Calculated properties

Calculations on the splitting of adsorbed TaF5 into adsorbed TaF4 and one fluorine adatom on Si-terminated TaSi2(10-12) with silicon predeposited at an areal density of 15.7 atoms/nm² (lateral cell area: 1.53 nm²) with rev-vdW-DF2 (remark: the layer has a lower arrangement that the search missed; the surface itself rearranges; the layer is metastable) yield a Ta-F bond length in the transition state (breaking bond) of 2.54 Å, an absolute value of the transition-state imaginary frequency, frozen slab of 14 cm^-1, a net charge on the adsorbate at the saddle point (Bader partitioning) of -0.69 e and a zero-point energy correction to the forward activation energy of -0.01 eV.